Y$_2$ScO$_3$Cl$_3$ (No. 67)
functional: r²SCAN+D4
total magnetic moment per atom: 0.0 Bohr magnetons per atom

LaSCl (Pnma)
functional: DFT (PBE)
total magnetic moment per atom: 0.0 Bohr magnetons per atom

zinc zirconium fluoride ZnZrF$_6$ (No. 225)
functional: HSE06 hybrid DFT
total magnetic moment per atom: 0.0 Bohr magnetons per atom

strontium zinc germanide SrZnGe (No. 187)
functional: r2SCAN meta-GGA
total magnetic moment per atom: 0.0 Bohr magnetons per atom

lithium chromium sulfide LiCrS$_2$ (No. 141)
functional: r²SCAN+rVV10
total magnetic moment per atom: 0.0 Bohr magnetons per atom

hafnium iridium silicide HfIrSi (No. 62)
functional: DFT (PBE)
total magnetic moment per atom: 0.0 Bohr magnetons per atom

GeH$_4$ (No. 14)
functional: r²SCAN+D4
total magnetic moment per atom: 0.0 Bohr magnetons per atom

Y-Au-Al compound YAuAl (No. 62)
functional: r2SCAN meta-GGA
total magnetic moment per atom: 0.0 Bohr magnetons per atom

tantalum ruthenium arsenide TaRuAs (No. 216)
functional: DFT (PBE)
total magnetic moment per atom: 0.0 Bohr magnetons per atom

La$_3$VO$_5$(OH)$_3$ (No. 11)
functional: r²SCAN+U+rVV10
remark: the magnetic order is undecided
total magnetic moment per atom: 0.1 Bohr magnetons per atom

Ni2Be2Si (P3m1)
functional: DFT (PBEsol)
total magnetic moment per atom: 0.0 Bohr magnetons per atom

OH$_2$Br$_2$Cl$_2$ (No. 8)
functional: optB86b-vdW
total magnetic moment per atom: 0.0 Bohr magnetons per atom

TiGeSi (No. 63)
functional: DFT (PBE)
total magnetic moment per atom: 0.0 Bohr magnetons per atom

lithium cobalt chromium fluoride LiCoCrF$_6$ (No. 102)
functional: r²SCAN+U
total magnetic moment per atom: 0.0 Bohr magnetons per atom

Nb2MoRh (P42/mmc)
functional: DFT (PBE)
total magnetic moment per atom: 0.0 Bohr magnetons per atom

Ni$_5$V$_2$O$_8$F$_4$ (No. 2)
functional: r2SCAN meta-GGA
total magnetic moment per atom: 0.0 Bohr magnetons per atom

Cs3Pb2F11 (I4/mmm)
functional: r2SCAN meta-GGA
total magnetic moment per atom: 0.0 Bohr magnetons per atom

rubidium lithium mercury chloride RbLiHgCl$_4$ (No. 40)
functional: r²SCAN+rVV10
total magnetic moment per atom: 0.0 Bohr magnetons per atom

Hf3Ni4Si4 (Immm)
functional: DFT (PBE)
total magnetic moment per atom: 0.0 Bohr magnetons per atom

CoPdAs (P4/nmm)
functional: r2SCAN meta-GGA
total magnetic moment per atom: 0.0 Bohr magnetons per atom

manganese uranium oxide MnU$_2$O$_6$ (No. 71)
functional: DFT (PBEsol)
remark: the magnetic order is undecided
total magnetic moment per atom: 0.2 Bohr magnetons per atom

CoTeBr (P3m1)
functional: r²SCAN+rVV10
total magnetic moment per atom: 0.0 Bohr magnetons per atom

cubic perovskite CsSrF$_3$
functional: r2SCAN meta-GGA
total magnetic moment per atom: 0.0 Bohr magnetons per atom

BaAg$_4$TeSe$_2$ (No. 63)
functional: r²SCAN+rVV10
total magnetic moment per atom: 0.0 Bohr magnetons per atom

TaSbO4 (Pna21)
functional: r2SCAN meta-GGA
total magnetic moment per atom: 0.0 Bohr magnetons per atom

cesium thallium fluoride CsTl$_4$F$_5$ (No. 139)
functional: DFT (PBE)
total magnetic moment per atom: 0.0 Bohr magnetons per atom

SmYSb (I4/mmm)
functional: r2SCAN meta-GGA
remark: 4f moments left out; the magnetic order is undecided
total magnetic moment per atom: 0.4 Bohr magnetons per atom

potassium cadmium tin telluride K$_2$CdSnTe$_4$ (No. 121)
functional: r2SCAN meta-GGA
total magnetic moment per atom: 0.0 Bohr magnetons per atom

paralstonite BaCa(CO$_3$)$_2$
functional: PBE0
total magnetic moment per atom: 0.0 Bohr magnetons per atom

Ti$_3$VC$_2$N$_2$ (No. 166)
functional: r2SCAN meta-GGA
total magnetic moment per atom: 0.0 Bohr magnetons per atom

BaAlO(BO3) (P3)
functional: r2SCAN meta-GGA
total magnetic moment per atom: 0.0 Bohr magnetons per atom

NaGd2CuS4 (Cmcm)
functional: DFT (PBE)
total magnetic moment per atom: 0.0 Bohr magnetons per atom